Calculated properties

At the LDA level, polar orthorhombic (Pca21) ZrO$_2$ with Lu on 6.25% of the cation sites and compensating vacancies on 1.56% of the O sites (in-plane lattice fixed to the polar phase's (001) plane at -2% biaxial strain, most stable orientation of this phase, one Zr$_{30}$Lu$_2$O$_{63}$ special quasirandom structure) (remark: not checked against measurements) shows a shortest edge length of the pseudo-cubic unit cell of 4.926 angstrom, a second-longest pseudocubic lattice parameter of 5.111 angstrom and a longest edge of the pseudocubic cell of 5.242 angstrom.

At the r²SCAN+rVV10 level, polar orthorhombic (Pca21) HfO$_2$ with In on 6.25% of the cation sites and compensating vacancies on 1.56% of the O sites (in-plane lattice fixed to the polar phase's (111) plane at -2% biaxial strain, most stable orientation of this phase, one Hf$_{30}$In$_2$O$_{63}$ special quasirandom structure) (remark: not checked against measurements) shows a shortest edge length of the pseudo-cubic unit cell of 5.002 angstrom, a second-longest pseudocubic lattice parameter of 5.023 angstrom and a longest edge of the pseudocubic cell of 5.194 angstrom.